Calculated properties

| formula | space group | functional | result |
|---|---|---|---|
| Ca2SbAt | R-3m | r2SCAN+rVV10 | volume per atom 35 Å3/atom |
| ytterbium bismuth oxide YbBiO4 | P2/c | r2SCAN | electron effective mass 0.35 mₑ |
| gallium aluminum fluoride GaAlF6 | R-3 | r2SCAN | EFG tensor eigenvalue Vzz for Ga -0.37 ×10²¹ V/m²; EFG asymmetry (Ga) 0.00; modulus of the gallium nuclear quadrupole coupling e²Qq/h 1.54 MHz; highest NQR transition frequency for Ga 0.768 MHz; EFG tensor eigenvalue Vzz for Al -0.112 ×10²¹ V/m²; EFG asymmetry (Al) 0.00 |
| scandium manganese silicide Sc2Mn3Si4 | P2_1/c | r2SCAN | bulk modulus 89 GPa |